Within vdW-DF2, GaNiSi2O6 (space group R3) is found to have a net spin moment of 0.1 μB per atom.
Within PBEsol, the (11-20) NiPd2Co4 surface (space group R3m) (6.4 Å film) is found to have a net spin moment of 1.2 μB per atom.
the (001) NiTlO3 surface (space group Pnma) (5.2 Å film) was studied in HSE06, where its net spin moment equals 0.2 μB per atom.
Within HSE06, a (001)-oriented film of Cu2AuPd2 (about 9 Å thick ({110} on the underlying tetragonal axes), with Ni for the outermost Pd) is found to have a net spin moment of 0.2 μB per atom.
rock salt TmS was studied in SOGGA, where its net spin moment equals 0.6 μB per atom.
the (110) Mn2CrC surface (space group Cmcm) (10.1 Å film) was studied in PBEsol (remark: doubtful), where its net spin moment equals 0.4 μB per atom.
the (101) Au4VSc surface (space group P4/mmm) (12.8 Å film) was studied in PBEsol, where its net spin moment equals 0.3 μB per atom.
Within HSE06, the (10-10) Mn2Ge surface (space group P63/mmc) (10.7 Å film) is found to have a net spin moment of 2.4 μB per atom.
Within WC, the (0001) surface of CoNi2 (space group P-3m1) (12.0 Å film) is found to have a net spin moment of 1.0 μB per atom.
A (001)-oriented film of Pt2Rh (about 12 Å thick, with Ni for the outermost Pt) was studied in PBEsol, where its net spin moment equals 0.3 μB per atom.
the (110) AlFe2Mo surface (space group Fm-3m) (10.2 Å film) was studied in LDA (remark: not the ground state), where its net spin moment equals 0.0 μB per atom.
Within BLYP, CoRh2Ti (space group C2/m) is found to have a net spin moment of 0.0 μB per atom.
the (001) AlFe surface (space group Imma) (12.2 Å film) was studied in HSE06, where its net spin moment equals 1.3 μB per atom.
Within WC, the (101) Zn3Fe4 surface (space group I4/mmm) (8.6 Å film) is found to have a net spin moment of 1.3 μB per atom.
the (110) BiMnO4 surface (space group I41/amd) (10.2 Å film) was studied in PBEsol, where its net spin moment equals 0.3 μB per atom.
Within PBEsol, the (100) NiPd2Pt2Fe4 surface (space group C2/m) (16.1 Å film) is found to have a net spin moment of 1.5 μB per atom.
Within HSE06, the (001) CmAs surface (space group Fm-3m) (14.5 Å film) is found to have a net spin moment of 3.5 μB per atom.
CsCl-type RhSm was studied in HSE06, where its net spin moment equals 2.9 μB per atom.
A (0001)-oriented film of Co (about 10 Å thick, with Ir for the outermost Co) was studied in HISS, where its net spin moment equals 1.2 μB per atom.
Within HSE06, Ir2Y5O12 (space group C2/m) (remark: doubtful: the cell isn't fully relaxed) is found to have a net spin moment of 0.2 μB per atom.
Within optPBE-vdW, Co3U2Si (space group P63/mmc) is found to have a net spin moment of 0.1 μB per atom.
U2Sb2BiAs (space group P-4m2) was studied in mBEEF (remark: doubtful: the cells may be in different spin or electronic states, so their differences needn't come from the stated change), where its net spin moment equals 0.6 μB per atom.
the (110) BiInCuCo surface (space group Pmc21) (16.1 Å film) was studied in BEEF-vdW, where its net spin moment equals 0.2 μB per atom.
Within r2SCAN, a (100)-oriented film of AuRhFe2 (about 8 Å thick ({110} on the underlying tetragonal axes), with Ag for the outermost Au) is found to have a net spin moment of 1.8 μB per atom.
Within r2SCAN, YFeB (space group P4/nmm) is found to have a net spin moment of 0.4 μB per atom.
Within HSE06, NiInO3 (space group Pnma) is found to have a net spin moment of 0.2 μB per atom.
Within PBEsol, RhRuMnGe (space group F-43m) is found to have a net spin moment of 1.0 μB per atom.
The (110) surface of MoGaO3 (space group C2/c) (13.4 Å film) was studied in r²SCAN+rVV10 (remark: not the ground state), where its net spin moment equals 0.4 μB per atom.
A (001)-oriented film of PtFe2 (about 11 Å thick) was studied in r2SCAN, where its net spin moment equals 2.2 μB per atom.
Cu2Ag2Co (space group Fmmm) was studied in r2SCAN, where its net spin moment equals 0.4 μB per atom.
Within r2SCAN, FeHf2N2 (space group I4/mmm) is found to have a net spin moment of 0.3 μB per atom.
Within LDA, a nanosheet of MnGeCl4 (space group C2/m) (1 layer) is found to have a net spin moment of 0.8 μB per atom.